Simulation summary

According to PBE+D3(BJ), Janus SSeSn (P3m1) ((0001)-plane biaxial strain: +0.75%) has an energy relative to the unstrained cell of 1.056 meV/atom and a mean in-plane stress, positive in tension of 0.930 GPa.
According to WC, trigonal cesium titanium fluoride (Cs2TiF6) (P-3m1) (under biaxial strain of +1.5% in the (0001) plane, other dimensions fixed) has an energy relative to the unstrained cell of 1.859 meV/atom and a mean in-plane stress, positive in tension of 1.009 GPa.
At the CHGNet 0.3.0+D3(BJ) (machine-learned potential) level, trigonal ordered ZrGe0.5Si0.5O4 (P3) (uniaxial [11-20] strain of +0.75%) shows an energy relative to the unstrained cell of 0.113 meV/atom and a uniaxial stress, positive in tension of 0.229 GPa.
According to GFN1-xTB (tight binding), trigonal Ge5Si (P3m1) ((0001)-plane biaxial strain: -2%) has an energy relative to the unstrained cell of 9.235 meV/atom and a mean in-plane stress, positive in tension of -3.139 GPa.
At the GFN1-xTB (tight binding) level, orthorhombic ordered Si0.5Ge0.25Sn0.25 (Pmm2) ((001)-plane biaxial strain: -1.6%) shows an energy relative to the unstrained cell of 3.476 meV/atom and a mean in-plane stress, positive in tension of -1.507 GPa.
According to DFT-PBE, monoclinic gallium aluminum oxide (GaAlO3) (Cm) ((010)-plane biaxial strain: -2%) has an energy relative to the unstrained cell of 10.31 meV/atom and a mean in-plane stress, positive in tension of -7.845 GPa.
At the PET-OMat-S (machine-learned potential) level, orthorhombic ordered PbS0.75Se0.25 (Cmmm) ((001)-plane biaxial strain: +1.5%) shows an energy relative to the unstrained cell of 3.348 meV/atom and a mean in-plane stress, positive in tension of 1.272 GPa.
According to PET-MAD-S 1.6 (machine-learned potential), Ti3V2N5 (Immm) (-1.5% uniaxial strain along [100], other dimensions held) has an energy relative to the unstrained cell of 3.064 meV/atom and a uniaxial stress, positive in tension of -7.276 GPa.
According to SevenNet-l3i5 (machine-learned potential), KNaBi2Hf4O12 (Pmm2) (-0.5% biaxial strain in the (100) plane) has an energy relative to the unstrained cell of 0.542 meV/atom and a mean in-plane stress, positive in tension of -1.221 GPa.
According to DFT-PBEsol, orthorhombic barium tin hafnium oxide (BaSnHf2O6) (Pmm2) ((001)-plane biaxial strain: -0.8%) has an energy relative to the unstrained cell of 1.821 meV/atom and a mean in-plane stress, positive in tension of -2.349 GPa.
According to SevenNet-0 (machine-learned potential), Ba2SrTi3O9 (Pmm2) (+1.5% shear strain between [100] and [001]) (remark: doubtful: the cells may differ in a second way, such as a distortion that only some of them made, so their differences needn't come from the stated change) has an energy relative to the unstrained cell of 0.509 meV/atom and a shear stress of 0.996 GPa.
According to DFT-PBE, ZrO2 (P42/nmc) (-0.75% biaxial strain in the (110) plane) has an energy relative to the unstrained cell of 1.688 meV/atom and a mean in-plane stress, positive in tension of -2.806 GPa.
According to PET-OMAD-S (machine-learned potential), orthorhombic barium titanium tin oxide (Ba2TiSnO6) (Pmm2) (uniaxial [001] strain of +1.6%) has an energy relative to the unstrained cell of 1.624 meV/atom and a uniaxial stress, positive in tension of 2.371 GPa.
According to rev-vdW-DF2, tetragonal ordered Sn0.5Ge0.5O (P4/nmm) (under biaxial strain of +4.5% in the (001) plane, other dimensions fixed) has an energy relative to the unstrained cell of 33.84 meV/atom and a mean in-plane stress, positive in tension of 7.048 GPa.
According to MACE-MPA-0 (machine-learned potential), monoclinic intermetallic CoAuCu2Sn4 (P2/m) ((001)-plane biaxial strain: -1%) has an energy relative to the unstrained cell of 1.474 meV/atom and a mean in-plane stress, positive in tension of -1.197 GPa.
According to GFN1-xTB (tight binding), FeSi-type CoSi ((001)-plane biaxial strain: +2.4%) has an energy relative to the unstrained cell of 12.89 meV/atom and a mean in-plane stress, positive in tension of 7.122 GPa.
According to DFT (r2SCAN), rhombohedral Ge13Si (R3m) ((10-10)-plane biaxial strain: +3%) has an energy relative to the unstrained cell of 19.98 meV/atom and a mean in-plane stress, positive in tension of 4.397 GPa.
At the PBE+D3(BJ) level, NbW2MoSe8 (Pmm2) (+3% uniaxial strain along [001], other dimensions held) shows an energy relative to the unstrained cell of 9.456 meV/atom and a uniaxial stress, positive in tension of 4.996 GPa.
According to GFN1-xTB (tight binding), hexagonal AsB (P6_3/mmc) ((0001)-plane biaxial strain: -1%) has an energy relative to the unstrained cell of 6.213 meV/atom and a mean in-plane stress, positive in tension of -6.010 GPa.
At the MACE-MPA-0 (machine-learned potential) level, monoclinic Cd6S5Se (Cm) ((001)-plane biaxial strain: +1%) shows an energy relative to the unstrained cell of 0.941 meV/atom and a mean in-plane stress, positive in tension of 0.557 GPa.
At the PET-OMat-S (machine-learned potential) level, orthorhombic zirconium iron silicide (ZrFe6Si6) (Cmmm) (uniaxial [1-100] strain of +2.25%) shows an energy relative to the unstrained cell of 3.413 meV/atom and a uniaxial stress, positive in tension of 3.844 GPa.
At the DFT-PBEsol level, 14H-CSi (P3m1) (uniaxial [11-20] strain of -0.8%) shows an energy relative to the unstrained cell of 0.984 meV/atom and a uniaxial stress, positive in tension of -3.779 GPa.
According to DFT (LDA), trigonal Cd6S3SeTe2 (P3m1) (under biaxial strain of +3% in the (11-20) plane, other dimensions fixed) has an energy relative to the unstrained cell of 17.64 meV/atom and a mean in-plane stress, positive in tension of 3.329 GPa.
According to GFN1-xTB (tight binding), monoclinic C2N2NbTi5 (C2) ((001)-plane biaxial strain: -2%) has an energy relative to the unstrained cell of 9.976 meV/atom and a mean in-plane stress, positive in tension of -7.552 GPa.